GGA-PBEsol gives TaTiBa<sub>2</sub>O<sub>6</sub> [P4/mmm, #123] a density of electronic states g(E) within roughly 0.2 eV on either side of the Fermi level of 0.230 states/eV per atom. GGA-PBE predicts that TaNbO4 [Cmmm] (at 3 GPa) has a density of electronic states g(E) within roughly 0.2 eV on either side of the Fermi level of 0.469 states/eV per atom. GGA-PBE gives NiFeMn<sub>2</sub> [P2/m, #10] (+0.8% (001) biaxial strain) (remark: doubtful) a density of electronic states g(E) within roughly 0.2 eV on either side of the Fermi level of 1.004 states/eV per atom, an average v<sub>F</sub> of 2.680 10⁵ m/s, a spin polarization near the Fermi level of 17.95 %, a maximum spin magnetic moment on a single atom of 2.241 μ_B, an E<sub>strained</sub> − E<sub>unstrained</sub> of 1.604 meV/atom and an average of the two in-plane principal stresses (tension taken as positive) of 2.942 GPa. GGA-PBE predicts that SnPd<sub>3</sub> [P-6m2, #187] has a density of electronic states g(E) within roughly 0.2 eV on either side of the Fermi level of 0.711 states/eV per atom and an average v<sub>F</sub> of 3.933 10⁵ m/s. GGA-PBEsol gives Zr3N2 [R-3c] (-0.5% biaxial strain in the (10-10) plane) a density of electronic states g(E) within roughly 0.2 eV on either side of the Fermi level of 0.408 states/eV per atom, an E<sub>strained</sub> − E<sub>unstrained</sub> of 1.033 meV/atom and an average of the two in-plane principal stresses (tension taken as positive) of -2.134 GPa. r2SCAN meta-GGA gives Sn<sub>2</sub>Co<sub>3</sub>Ag<sub>3</sub> [P4mm, #99] a density of electronic states g(E) within roughly 0.2 eV on either side of the Fermi level of 0.621 states/eV per atom, a spin polarization near the Fermi level of -57.16 % and a maximum spin magnetic moment on a single atom of 1.915 μ_B. GGA-PBEsol gives HfTi2NiSi4 [Pm] (+1.5% biaxial strain in the (100) plane, other dimensions held) a density of electronic states g(E) within roughly 0.2 eV on either side of the Fermi level of 0.597 states/eV per atom, an E<sub>strained</sub> − E<sub>unstrained</sub> of 6.096 meV/atom and an average of the two in-plane principal stresses (tension taken as positive) of 4.467 GPa. vdW-DF-cx predicts that FeRuBi<sub>2</sub>O<sub>6</sub> [R3, #146] has a density of electronic states g(E) within roughly 0.2 eV on either side of the Fermi level of 0.637 states/eV per atom, a spin polarization near the Fermi level of -11.41 % and a maximum spin magnetic moment on a single atom of 3.701 μ_B. revPBE predicts that Ag5CuGaSn [Pmm2] (at 5 GPa) has a density of electronic states g(E) within roughly 0.2 eV on either side of the Fermi level of 0.270 states/eV per atom. rev-vdW-DF2 gives GaC [P6<sub>3</sub>/mmc, #194] a density of electronic states g(E) within roughly 0.2 eV on either side of the Fermi level of 0.382 states/eV per atom. When unstrained VOCl (orthorhombic, Pmmn) is measured, the ordered moment is 1.48 μB (for V, 4 K). rev-vdW-DF2 gives VOCl [Pmmn] (-0.8% biaxial strain in the (001) plane) a density of electronic states g(E) within roughly 0.2 eV on either side of the Fermi level of 0.796 states/eV per atom, a spin polarization near the Fermi level of 100 %, a maximum spin magnetic moment on a single atom of 1.869 μ_B, an E<sub>strained</sub> − E<sub>unstrained</sub> of 1.073 meV/atom and an average of the two in-plane principal stresses (tension taken as positive) of -1.352 GPa. GGA-PBE predicts that Ba3C [P63/mcm] (+1% biaxial strain in the (0001) plane) has a density of electronic states g(E) within roughly 0.2 eV on either side of the Fermi level of 0.949 states/eV per atom. GGA-PBEsol predicts that Sn<sub>2</sub>ZnNa<sub>6</sub> [C2/m, #12] has a density of electronic states g(E) within roughly 0.2 eV on either side of the Fermi level of 0.111 states/eV per atom. GGA-PBE predicts that Mn6SnGeC2 [P4/mmm] has a density of electronic states g(E) within roughly 0.2 eV on either side of the Fermi level of 0.702 states/eV per atom, a spin polarization near the Fermi level of -38.56 % and a maximum spin magnetic moment on a single atom of 1.071 μ_B. GGA-PBEsol gives cubic Laves phase Zn<sub>2</sub>Mg a density of electronic states g(E) within roughly 0.2 eV on either side of the Fermi level of 0.229 states/eV per atom. rev-vdW-DF2 gives Ca2SnPCl3 [P4/mmm] (remark: doubtful: the k-mesh, or the interpolation on it, may be too coarse) a density of electronic states g(E) within roughly 0.2 eV on either side of the Fermi level of 0.122 states/eV per atom. GGA-PBEsol gives dihafnium nitride [P4<sub>2</sub>/mnm, #136] (at p = 4 GPa) a density of electronic states g(E) within roughly 0.2 eV on either side of the Fermi level of 0.418 states/eV per atom. rev-vdW-DF2 predicts that Zr2Ge2PF [P4mm] (remark: doubtful) has a density of electronic states g(E) within roughly 0.2 eV on either side of the Fermi level of 0.292 states/eV per atom. GGA-PBEsol gives Ni2GeSi [P21/m] (+2.4% uniaxial strain along [100]) a density of electronic states g(E) within roughly 0.2 eV on either side of the Fermi level of 0.301 states/eV per atom and a σ<sub>uniaxial</sub> (tensile > 0) of 3.822 GPa. PBE+D3(BJ) predicts that VPtSe₄ [#12] ((100) in-plane biaxial strain of +2.4%) has a density of electronic states g(E) within roughly 0.2 eV on either side of the Fermi level of 0.430 states/eV per atom, a spin polarization near the Fermi level of 63.31 %, a maximum spin magnetic moment on a single atom of 1.363 μ_B, an E<sub>strained</sub> − E<sub>unstrained</sub> of 8.771 meV/atom and an average of the two in-plane principal stresses (tension taken as positive) of 2.867 GPa. r2SCAN meta-GGA predicts that MgAgAuSn [F-43m] has a density of electronic states g(E) within roughly 0.2 eV on either side of the Fermi level of 0.272 states/eV per atom. GGA-PBE gives Sn<sub>2</sub>NiCu<sub>3</sub>Ag<sub>2</sub> [Pm, #6] (-3.6% (001) biaxial strain) a density of electronic states g(E) within roughly 0.2 eV on either side of the Fermi level of 0.342 states/eV per atom, an E<sub>strained</sub> − E<sub>unstrained</sub> of 13.09 meV/atom and an average of the two in-plane principal stresses (tension taken as positive) of -2.739 GPa. GGA-PBE predicts that Ti<sub>5</sub>Se<sub>4</sub> [I4/m, #87] has a density of electronic states g(E) within roughly 0.2 eV on either side of the Fermi level of 0.752 states/eV per atom. RPBE gives NiMnCa<sub>2</sub>O<sub>6</sub> [P4/mmm, #123] a density of electronic states g(E) within roughly 0.2 eV on either side of the Fermi level of 0.692 states/eV per atom, a spin polarization near the Fermi level of 52.32 % and a maximum spin magnetic moment on a single atom of 2.234 μ_B.